First-principles data

[DD-PBE0 on HSE06 geometries] Si2N2O (space group Cmc21), Bi on Si's site, charge 0, spin 1/2, about C1 symmetry, nucleus: Si with 1 O at 1.61 Å and 3 N at 1.68 to 1.75 Å, 4.83 Å from the atom with the most spin (remark: the isotropic part lacks core polarization): ²⁹Si isotropic hyperfine coupling constant = 7.75 MHz, axial component b of the ²⁹Si hyperfine tensor (A∥ = a + 2b) = -1.32 MHz
[DD-PBE0 on HSE06 geometries] zinc blende Si0.5Ge0.5 (space group F-43m), substitutional Mn impurity at the Si site, an ordered alloy, charge +1, spin 1, about Td symmetry, nucleus: Si with 4 Ge at 2.40 Å, 6.79 Å from the atom with the most spin, mean of 12 alike (remark: may be spin-contaminated; the isotropic part lacks core polarization): ²⁹Si isotropic hyperfine coupling constant = -0.28 MHz, axial component b of the ²⁹Si hyperfine tensor (A∥ = a + 2b) = 0.21 MHz
[PBEsol on HSE06 geometries] alpha-quartz silica (space group P3_221), complex of the Li interstitial and a substitutional B impurity at the Si site, charge -1, spin 1/2, about C1 symmetry, nucleus: Si with 4 O at 1.60 to 1.63 Å, 3.17 Å from the atom with the most spin (remark: this charge is never the stable one; the isotropic part lacks core polarization): ²⁹Si isotropic hyperfine coupling constant = -41.4 MHz, axial component b of the ²⁹Si hyperfine tensor (A∥ = a + 2b) = -2.28 MHz
[PBEsol on HSE06 geometries] c-silicon, complex of the Cr interstitial and a Ga substitutional, charge 0, spin 5/2, about C3v symmetry, nucleus: Si with 4 Si at 2.32 to 2.35 Å, 4.82 Å from the atom with the most spin, mean of 3 alike (remark: the isotropic part lacks core polarization): ²⁹Si isotropic hyperfine coupling constant = -6.16 MHz, axial component b of the ²⁹Si hyperfine tensor (A∥ = a + 2b) = -0.59 MHz
[HSE06] beta-silicon nitride, substitutional Bi impurity at the Si site, charge 0, spin 1/2, about Cs symmetry, nucleus: Si with 4 N at 1.71 to 1.73 Å, 4.22 Å from the atom with the most spin, mean of 2 alike (remark: this charge is never the stable one; the isotropic part lacks core polarization): ²⁹Si isotropic hyperfine coupling constant = -6.21 MHz, axial component b of the ²⁹Si hyperfine tensor (A∥ = a + 2b) = -0.45 MHz
[PBEsol on HSE06 geometries] 4H-silicon carbide, complex of a substitutional B impurity at the Si site and a substitutional Al impurity at the Si site, 4H polytype, charge -1, spin 1/2, on the hexagonal site of Si and the quasi-cubic site of Si, about Cs symmetry, nucleus: Si with 4 C at 1.86 to 1.89 Å, 1.86 Å from the atom with the most spin (remark: the isotropic part lacks core polarization): ²⁹Si isotropic hyperfine coupling constant = 18.4 MHz, axial component b of the ²⁹Si hyperfine tensor (A∥ = a + 2b) = 0.17 MHz
[HSE06] zircon (ZrSiO4), complex of a substitutional La impurity at the Zr site and a substitutional F impurity at the O site, charge +1, spin 1/2, about C1 symmetry, nucleus: Si with 4 O at 1.60 to 1.65 Å, 1.65 Å from the atom with the most spin (remark: the defect's images may have set the spin's place; the isotropic part lacks core polarization): ²⁹Si isotropic hyperfine coupling constant = 24.4 MHz, axial component b of the ²⁹Si hyperfine tensor (A∥ = a + 2b) = -0.94 MHz
[HSE06] hafnium oxide (HfO2) (space group Pca2_1), complex of an O-site vacancy and a substitutional Si impurity at the Hf site, charge -3, spin 1/2, on the O site with 3 Hf at a mean 2.10 Å, about C1 symmetry, nucleus: Si with 2 O at 1.76 to 1.79 Å and 2 Hf at 2.59 to 2.83 Å, part of the defect and with the most spin (remark: the electron may be partly the host's own; the isotropic part lacks core polarization): ²⁹Si isotropic hyperfine coupling constant = -211 MHz, axial component b of the ²⁹Si hyperfine tensor (A∥ = a + 2b) = -25.8 MHz
[DD-PBE0 on HSE06 geometries] HfSiO4 (space group I41/amd), Al on Si's site next to N on O's site, charge +1, spin 1/2, about C1 symmetry, nucleus: Si with 4 O at 1.60 to 1.75 Å, 2.55 Å from the atom with the most spin (remark: this charge is never the stable one; the isotropic part lacks core polarization): ²⁹Si isotropic hyperfine coupling constant = -25.2 MHz, axial component b of the ²⁹Si hyperfine tensor (A∥ = a + 2b) = -3.14 MHz
[PBEsol on HSE06 geometries] w-aluminum nitride, complex of a substitutional Zr impurity at the Al site and a substitutional Si impurity at the Al site, charge 0, spin 1, about C1 symmetry, nucleus: Si with 4 N at 1.71 to 1.79 Å, part of the defect, 3.2 Å from the atom with the most spin (remark: the isotropic part lacks core polarization): ²⁹Si isotropic hyperfine coupling constant = -24.8 MHz, axial component b of the ²⁹Si hyperfine tensor (A∥ = a + 2b) = 0.86 MHz
[HSE06] theta-alumina, complex of a substitutional Si impurity at the Al site and a substitutional N impurity at the O site, charge +1, spin 1/2, on the Al site with 4 O at a mean 1.77 Å and the O site with 3 Al at a mean 1.79 Å, about C1 symmetry, nucleus: Si with 3 O at 1.64 to 1.67 Å and 1 N at 1.72 Å, part of the defect, 1.72 Å from the atom with the most spin (remark: the isotropic part lacks core polarization): ²⁹Si isotropic hyperfine coupling constant = 36.6 MHz, axial component b of the ²⁹Si hyperfine tensor (A∥ = a + 2b) = 0.56 MHz
[PBEsol on HSE06 geometries] rutile germanium dioxide, complex of a substitutional Si impurity at the Ge site and a substitutional Ga impurity at the Ge site, charge 0, spin 1/2, about Cs symmetry, nucleus: Si with 6 O at 1.74 to 1.84 Å, part of the defect, 1.84 Å from the atom with the most spin (remark: the isotropic part lacks core polarization): ²⁹Si isotropic hyperfine coupling constant = 13.2 MHz, axial component b of the ²⁹Si hyperfine tensor (A∥ = a + 2b) = -0.18 MHz